1. H-covered Ge(111), reaction GaCl3(g) + H* → GaCl2* + HCl(g) (exchange with a surface group; the two bonds swap partners) at a surface Ge atom, 1.25 nm² cell: ωB97M-V//r²SCAN+rVV10 with a CCSD(T) cluster correction (remark: not checked against measurements) E_ads of the unreacted molecule (negative = bound) -0.62 eV, ΔE_rxn from the separated reactants to the separated products -0.01 eV, E_rxn with the gaseous product still adsorbed, relative to the separated reactants -0.28 eV, desorption energy of the gas-phase product 0.27 eV
2. α-cristobalite SiO2(101) with 4.9 single Si-OH groups per nm², reaction O-Co(C5H5)* + MeOH → O-Co(OMe)* + CpH (co-reactant's ligand exchange; following O-H* + CoCp2 → O-Co(C5H5)* + CpH; the grafted Co is bonded to one O and one OH of the surface), surface supercell of 1.63 nm²: rev-vdW-DF2//r²SCAN+rVV10 (remark: not checked against measurements; its electronic state is in doubt; the reference surface isn't in its lowest form; the reference surface relaxed to a lower form) E_ads of the unreacted molecule (negative = bound) -1.44 eV
3. hydroxylated wurtzite ZnO(0001), with 5.6 bridging OH per nm², reaction OH* + H2O2 → OOH* + H2O (surface group's replacement), 1.08 nm² cell: rev-vdW-DF2//r²SCAN+rVV10 (remark: not checked against measurements; the polar slab has an unscreened field) E_ads of the unreacted molecule (negative = bound) -1.47 eV
4. otherwise adsorbate-free GaN(11-20), reaction N2H4(g) + H* → N2H3* + H2(g) (exchange with a surface group; the molecule's H atom bonds to the surface group's H atom, and the rest of the molecule stays on the surface) at a surface Ga atom, simulation cell of area 1.14 nm²: r²SCAN+rVV10 (remark: not checked against measurements) binding energy of the reactant to the surface (negative if bound) -2.06 eV, ΔE_rxn (separated reactants → separated products) -0.75 eV, net energy change for adsorption plus surface reaction, starting from separated reactants and excluding product desorption -0.93 eV, E_des of the gas-phase product 0.18 eV
5. amorphous-phase Al2O3 with a clean, unfunctionalized surface, etch step CH2F2(g) → CH2F (on 1 Al and 1 O) + F (on 1 Al) (CH2F2 breaking its C-F bond), in-plane cell area of 1.11 nm²: RPBE//r²SCAN+rVV10 (remark: not checked against measurements; one patch of a glass that a learned potential made) adsorption energy ΔE_ads of the unreacted species (more negative = more strongly bound) -0.23 eV, energy change on forming the product from the separated reactants -1.97 eV
6. (110)-oriented silicon in which every top surface atom carries one H atom, etch step (*Si)(*SiH)2Si(NH2) + H2O(g) → (*Si)(*SiH)Si(NH2)(OH) + *SiH2 (H2O breaking the Si-Si chain bond), in-plane cell area of 1.25 nm²: HSE06-D3(BJ)//r²SCAN+rVV10 (remark: not checked against measurements) adsorption energy ΔE_ads of the unreacted species (more negative = more strongly bound) -0.29 eV, energy change on forming the product from the separated reactants 0.43 eV, relative energy of the product at the best site found (separated reactants as zero) 0.41 eV
7. GaAs(001)-β2(2×4), clean, reaction Si2H6(g) → SiH3* + SiH3* (dissociative adsorption) at the two atoms of one dimer (bare As and bare As), top-layer dimer, 2.55 nm² cell: r²SCAN+rVV10 (remark: not checked against measurements) E_ads of the unreacted molecule (negative = bound) -0.51 eV, E(product) − E(separated reactants) 0.85 eV
8. clean niobium (110) surface, reaction N2H4 → NHNH2* + H* (dissociative adsorption), surface supercell of 1.23 nm²: rev-vdW-DF2//r²SCAN+rVV10 (remark: not checked against measurements) E_ads of the unreacted molecule (negative = bound) -1.54 eV, E(product) − E(separated reactants) -2.74 eV, energy change from the separated reactants to the product, at the best site located -3.17 eV
9. clean cobalt (0001) surface, reaction WCl5 → WCl4* + Cl* (dissociative adsorption), surface supercell of 0.84 nm²: r²SCAN+rVV10 (remark: not checked against measurements; its electronic state is in doubt) E_ads of the unreacted molecule (negative = bound) -4.20 eV, E(product) − E(separated reactants) -4.26 eV, energy change from the separated reactants to the product, at the best site located -4.67 eV
10. AlN(10-10) surface without adsorbates, reaction Ga(C2H5)3(g) → Ga(C2H5)2* + C2H5* (dissociative adsorption; Ga(C2H5)2 goes to the N atom and C2H5 to the Al atom) at two top atoms that face each other across a trough (bare Al and bare N), surface supercell of 1.23 nm²: RPBE//r²SCAN+rVV10 (remark: not checked against measurements) E_ads of the unreacted molecule (negative = bound) -0.52 eV, E(product) − E(separated reactants) -0.69 eV
11. hydroxylated bixbyite In2O3(111) with 3.4 bridging OH/nm², reaction OH* + NH3 → NH2* + H2O (surface group's replacement), surface supercell of 1.78 nm²: RPBE//r²SCAN+rVV10 (remark: not checked against measurements) E_ads of the unreacted molecule (negative = bound) -0.51 eV, ΔE_rxn from the separated reactants to the separated products 0.31 eV, E_rxn with the gaseous product still adsorbed, relative to the separated reactants -0.09 eV, desorption energy of the gas-phase product 0.40 eV
12. clean (110) surface of GaP, etch step XeF2(g) → F (on 1 Ga) + XeF (near the surface, with no covalent bond to it) (XeF2 breaking its Xe-F bond), cell area 1.25 nm²: r²SCAN+rVV10 (remark: not checked against measurements) adsorption energy E_ads prior to reaction, with negative values for exothermic adsorption -0.73 eV, energy of the product relative to the separated reactants -1.28 eV
13. AlOF in amorphous form, ligand transfer F* + AlCl2(CH3) → Cl* + AlFCl(CH3), which hands Cl to a top Al atom (originally bonded to 4 F and 2 O), cell area 1.39 nm²: r²SCAN+rVV10 (remark: not checked against measurements; one site of one small amorphous model; the starting site has a lower form) adsorption energy E_ads prior to reaction, with negative values for exothermic adsorption -1.74 eV, ΔE_rxn (separated reactants → separated products) 0.09 eV, energy change from the separated reactants to the products as adsorbed, desorption not included -1.49 eV, desorption energy of the volatile product 1.58 eV
14. β-Si3N4(0001) slab with 6.0 NH2 and 6.0 NH surface sites per nm², reaction N-H* + AlMe2Cl → N-AlMe2* + HCl (first ligand exchange), simulation cell of area 1.50 nm²: RPBE//r²SCAN+rVV10 (remark: not checked against measurements) binding energy of the reactant to the surface (negative if bound) -0.81 eV, ΔE_rxn (separated reactants → separated products) 0.83 eV, energy of reaction ΔE_r at the most favourable site studied (reactants and products both separated) 1.18 eV, net energy change for adsorption plus surface reaction, starting from separated reactants and excluding product desorption 0.85 eV, E_des of the gas-phase product -0.02 eV
15. diamond(100)(2×1) with each dimer atom capped by one H, etch step H2O2(g) → H2O (near the surface, with no covalent bond to it) + O (on a further C and a further H), with the surface's C-H parted (the first reaction of H2O2 near the C-C back bond of (*C)2(*CH)CH), cell area 1.01 nm²: HSE06-D3(BJ)//r²SCAN+rVV10 (remark: not checked against measurements) adsorption energy E_ads prior to reaction, with negative values for exothermic adsorption -0.18 eV, energy of the product relative to the separated reactants -3.13 eV
16. clean (110)-oriented InP surface, reaction Te(C2H5)2(g) → TeC2H5* + C2H5* (dissociative adsorption; TeC2H5 goes to the In atom and C2H5 to the P atom) at two bonded surface atoms (bare In and bare P), simulation cell of area 1.47 nm²: HSE06-D3(BJ)//r²SCAN+rVV10 (remark: not checked against measurements) binding energy of the reactant to the surface (negative if bound) -1.69 eV, E(product) − E(separated reactants) -2.09 eV
17. bare MgO(100) slab, etch step SOCl2(g) → Cl (on 1 Mg) + SOCl (on 2 Mg and 1 O), with the surface's Mg-O parted (SOCl2 breaking its S-Cl bond), in-plane cell area of 1.41 nm²: RPBE//r²SCAN+rVV10 (remark: not checked against measurements) adsorption energy ΔE_ads of the unreacted species (more negative = more strongly bound) 0.14 eV, energy change on forming the product from the separated reactants -0.32 eV
18. β-ZrF4 (100) surface, ligand transfer F* + CH3COCl → Cl* + CH3COF, which hands Cl to a top Zr atom (originally bonded to 6 F), cell area 1.54 nm²: ωB97M-V//r²SCAN+rVV10 (remark: not checked against measurements) adsorption energy E_ads prior to reaction, with negative values for exothermic adsorption -1.35 eV, ΔE_rxn (separated reactants → separated products) 0.05 eV, energy change from the separated reactants to the products as adsorbed, desorption not included -0.44 eV, desorption energy of the volatile product 0.48 eV
19. Si0.5Ge0.5(100) surface with OH on the Si atom and H on the Ge atom of every dimer, on alternating sides of the dimer row, etch step (*Ge)(*GeH)(*Si)Si(OH) + HCl(g) → (*Ge)(*Si)SiCl(OH) + *GeH2 (HCl breaking the Si-Ge dimer bond), reactant geometry at Si: r(Si–O) = 1.66, r(Si–Si) = 2.36, r(Si–Ge) = 2.40 and 2.46 Å, scissile bond 2.46 Å, A_cell = 1.22 nm²: RPBE//r²SCAN+rVV10 (remark: not checked against measurements; one random arrangement of the alloy) adsorption energy ΔE_ads of the unreacted species (more negative = more strongly bound) -0.14 eV, energy change on forming the product from the separated reactants -0.37 eV